First-principles data

compound	symmetry	method	bulk modulus [GPa]
YbCuSi	P63/mmc	r2SCAN meta-GGA	81
hexagonal Zr3NiPtAuZn3	P-6	r2SCAN meta-GGA	147
orthorhombic Zr2Ni2Si3	Cmcm	r2SCAN meta-GGA	172
orthorhombic Pd5Bi	Cmmm	r2SCAN meta-GGA	156
tetragonal Y4Cu3O4S4	I-42m	r2SCAN meta-GGA	90
Mg2Pt3Sb	R-3m	r2SCAN meta-GGA	145
PdCu6Zn	P-6m2	r2SCAN meta-GGA	159
La6AsP5	C2/m	r2SCAN+rVV10	77